{"formula": "trigonal Pd₂AuSnSb", "sg": "P3m1", "case": "Pb(Sn), 1 in 6", "xc": "mBEEF", "density of states within about 0.4 eV of the Fermi level [states/eV per atom]": 0.381}
{"formula": "tetragonal CoPt₆Ni₅", "sg": "P4/mmm", "case": "Pt(Ni) (q = 0) (site 2 of 3), 48-atom cell", "xc": "r²SCAN", "density of states within about 0.4 eV of the Fermi level [states/eV per atom]": 0.956, "spin polarisation near the Fermi level [%]": -57.88, "net spin moment of the cell [μB]": 35.27, "largest spin moment on one atom [μB]": 2.212}